DFT results

Ga8P5Sb3 [Pm] / PET-OMAD-S (machine-learned potential) / ΔEf -0.25 eV atom⁻¹
In5GaAs6 [C222] / PBEsol / ΔEf -0.21 eV atom⁻¹
Zn5S2Se3 [R3m] / optB88-vdW (remark: doubtful: it includes the strain energy of another functional's geometry) / ΔEf -0.79 eV atom⁻¹
Zr6Ga2Al [P-62m] / SCAN / ΔEf -0.45 eV atom⁻¹
Li4Ba2Ca2SbAs3 [Cm] / MACE-MPA-0 (machine-learned potential) / ΔEf -0.99 eV atom⁻¹
HgCd5S3Se3 [P3m1] / r2SCAN / ΔEf -0.69 eV atom⁻¹
ZrCuGe [P-62m] / LDA (remark: doubtful: it includes the strain energy of another functional's geometry) / ΔEf -0.59 eV atom⁻¹
La2CoCuC [P4/mmm] / PBEsol / ΔEf -0.17 eV atom⁻¹
TiSi5C6 [P3m1] / rev-vdW-DF2 (remark: doubtful: it includes the strain energy of another functional's geometry) / ΔEf -0.23 eV atom⁻¹
In5P3As2 [Imm2] / PET-MAD-S 1.6+D3(BJ) (machine-learned potential) / ΔEf -0.36 eV atom⁻¹
La2NiTe [R-3m] / PBEsol / ΔEf -0.82 eV atom⁻¹
IrNiCuAl [F-43m] / MACE-MPA-0 (machine-learned potential) / ΔEf -0.39 eV atom⁻¹
TaNb5AsBi5 [Imm2] / MACE-MPA-0 (machine-learned potential) / ΔEf 0.23 eV atom⁻¹
As5P3 [P1] / PBEsol+D3(BJ) (remark: doubtful: it includes the strain energy of another functional's geometry) / ΔEf 0.13 eV atom⁻¹
VZnAl2 [I-4m2] / LAK / ΔEf -0.21 eV atom⁻¹
CaNi2Sn2O7 [I4/mmm] / optPBE-vdW (remark: not the ground state) / ΔEf -1.59 eV atom⁻¹
Sr2AlNbO6 [Fm-3m] / PBEsol / ΔEf -3.15 eV atom⁻¹
La4Sc2O9 [P-3m1] / LDA (remark: doubtful: it includes the strain energy of another functional's geometry) / ΔEf -3.71 eV atom⁻¹
Zn9AlGa2 [P-1] / HSE06 / ΔEf 0.03 eV atom⁻¹
Ir4P4TeS3 [R3] / r2SCAN / ΔEf -0.73 eV atom⁻¹
In2Al2NP3 [Amm2] / PBEsol / ΔEf -0.33 eV atom⁻¹
TiAl [Cm] / HSE06 (remark: doubtful: it includes the strain energy of another functional's geometry) / ΔEf -0.35 eV atom⁻¹ [measured: TiAl (γ, P4/mmm): formation enthalpy = -75.32 kJ/mol, or -0.3903 eV/atom (300 K)]
LaMo2Ga2C [P4/mmm] / PET-OMAD-S (machine-learned potential) / ΔEf -0.35 eV atom⁻¹
Y3Cu2Al [P4/mmm] / PBEsol / ΔEf -0.29 eV atom⁻¹